First-principles data

a free-standing (110) film of 8 cation layers cut from cubic (Fm-3m) HfO2, with 2 H2O taken up on each face per 36 Å² cell
functional: PBEsol on r²SCAN+rVV10 geometries
remark: not checked against measurements; the film left that phase as it relaxed, and what it became depends on the search; sensitive to the arrangement of H
vacuum-level difference ΔE_vac between the two sides (absolute value): 0.01 eV

a free-standing (-111) film of 2 cation layers cut from monoclinic (P21/c) ZrO2, with 4 H2O taken up on each face per 44 Å² cell
functional: r²SCAN+rVV10
remark: not checked against measurements; some molecules are loosely bound and turn easily; sensitive to the arrangement of H
vacuum-level difference ΔE_vac between the two sides (absolute value): 0.00 eV
ionisation energy minus that of the adsorbate-free film (taken from the bulk valence band edge, mean of both sides): -1.44 eV